DFT results

Task: estimate the r2SCAN result for an O atom (bonded to 2 In and 2 Ga; 3.47 Å from the defect) at interstitial H (charge -1; as a hydroxyl; nearest metals Ga at 2.4 Å, In at 2.6 Å, In at 2.6 Å, Zn at 3.0 Å and Ga at 3.2 Å) in amorphous InGaZnO₄ generated with a cooling rate of 270 K/ps (remark: not checked against measurements; a learned potential made the glass; it may ionize in a larger cell; metals trap two of the electrons, and in HSE06 such forms are almost never as stable as charge +1; includes a lasting rearrangement of the glass; without the cell's charged background, about 0.2 eV higher per unit of positive charge; with the core hole its sign may differ).
Answer: initial-state contribution to the O 1s binding energy shift from the average over O atoms in the defect-free film -0.12 eV and initial-state ΔBE(O 1s) vs. the same atom without the defect 0.06 eV

Q: What does transition-state theory on optB88-vdW//r2SCAN+rVV10 give for the reaction C4H10N* + H2O → BuNH2 + OH* at a full inhibitor layer of butylamine (bound by BuNH2 → C4H10N* + ½ H2; 2.5 per nm²) on bare Ru(0001) (1.57 nm² cell, gas at 10 Pa) (remark: r2SCAN+rVV10 missed its lab check on layers' densities and losses; a higher saddle may lie on the way)?
A: The Arrhenius activation energy at 250 °C, relative to the adsorbed state is 0.83 eV, the log10 of the forward rate constant from the adsorbed state (s⁻¹) at 250 °C is 3.3, the log10 kr (reverse reaction, kr in s⁻¹) at 250 °C is 1.1 and the log10 of the reactive sticking coefficient at 250 °C is -6.3.

Q: What does scalar-relativistic CCSD(T) give for an isolated pair of neutral Ba and Hg atoms (lowest electronic state found, relative to the separate atoms) (remark: not checked against measurements)?
A: The interatomic potential at 3 Å is 0.591 eV, the interatomic potential at 3.25 Å is 0.232 eV and the interatomic potential at 3.5 Å is 0.064 eV.

Task: estimate the DD-RSH-CAM result for a boron-on-germanium substitution in triclinic ordered GeSe₀.₇₅S₀.₂₅ (space group P-1) (atomically ordered alloy, substitution at the 2i Wyckoff site, 3 neighbouring Se atoms, average site–Se distance 2.55 Å) (remark: this method missed its lab check).
Answer: highest stable charge state 1 e and lower end of the stable charge-state range -1 e

Q: What does r2SCAN give for an isolated [100] nanowire with a diameter of 0.85 nm, made of cubic CoSi₂ (space group Fm-3m) (modeled as a periodic Co₈Si₁₆ cell of 24 atoms) (remark: magnetic here, unlike the bulk, perhaps spuriously; functionals differ widely on its moments; a lower magnetic state may have been missed)?
A: The maximum atomic magnetic moment is 1.45 Bohr magnetons, the minimum local magnetic moment (negative if antiparallel to the largest) is -1.31 Bohr magnetons and the signed sum of atomic magnetic moments in the 24-atom cell is 1.11 Bohr magnetons.

Task: estimate the RPBE result for the (311) boundary between twin-related β-Sn grains (remark: not checked against measurements; the work of separation may be too high; the cut leaves faces that lie above the crystal's plain ones; may depend on the cell's size; the boundary is a wide layer).
Answer: work of separation per unit area 0.50 J/m²

Q: What does r2SCAN give for a free-standing 0.64 nm thick (001) film of TiSi2 (space group Fddd) (with a the shortest axis and c the longest, 3 atomic layers, with 5.1 F atoms/nm² adsorbed in an ordered layer on the top face, 300 K, current along [1-10]) (remark: not checked against measurements; magnetic here, unlike the bulk, perhaps spuriously; functionals differ widely on its moments)?
A: The conductance per unit width in the ballistic limit is 3.00 G₀/nm, the area-specific ballistic conductance G_bal/A is 0.363 ×10¹⁵ S/m², the per-area ballistic conductance ratio (G/A)/(G/A)_bulk is 0.584, the σ/σ_bulk (same constant τ) is 0.254, the G↑/(G↑ + G↓) in the ballistic limit (↑ = majority spin) is 44 % and the ballistic conductance normalized to the clean-film value in the same crystallographic direction is 0.732.

Q: What does optB86b-vdW give for a 5-layer stack of InSe in AbbA BccB CaaC AbbA BccB stacking (registry given bottom first, anions in caps) (remark: not checked against measurements)?
A: The mean electrostatic potential at the atomic positions in layer 2 referenced to that in layer 1 (bottom layer counted first) is 12.7 mV, the mean electrostatic potential at the atomic positions in layer 3 referenced to that in layer 2 (bottom layer counted first) is -3.8 mV, the mean electrostatic potential at the atomic positions in layer 4 referenced to that in layer 3 (bottom layer counted first) is -7.9 mV and the mean electrostatic potential at the atomic positions in layer 5 referenced to that in layer 4 (bottom layer counted first) is -27.6 mV.